Computed values

When InAuSb2 (indium gold antimonide) (R3m, No. 160) is calculated with revPBE (remark: doubtful: it includes the strain energy of another functional's geometry), the formation energy is 0.01 eV per atom. We ran PBEsol on NaLiTa2O6 (sodium lithium tantalum oxide) (R32, No. 155) and found that its calculated band gap is 2.96 eV. We ran PBEsol on CPb3 (Pm) and found that its density of states within about 0.4 eV of the Fermi level is 0.386 states/eV per atom. We ran EAM (force field) on intermetallic TaW (Cmme, No. 67) (remark: without LO-TO splitting) and found that its highest zone-center phonon is 208 cm⁻¹.